delta-Pd₂Al₃, Lu on the Pd site, 1 out of 12
functional: optB88-vdW
density of states within about 0.4 eV of the Fermi level: 0.254 states/eV per atom

triclinic Sr₄Sn₂Bi₅ [P1̄]
functional: r2SCAN
density of states within about 0.4 eV of the Fermi level: 0.433 states/eV per atom